Calculated properties

Q: What does r²SCAN shifted to the HSE06 gap give for monoclinic Zn2K4Cs2O5 [C2/m]?
A: The n (λ = 589 nm, E at 39° to c) is 1.76, the b-axis refractive index at 589 nm is 1.84 and the RI at 589 nm (vibration direction 39° from a) is 1.84.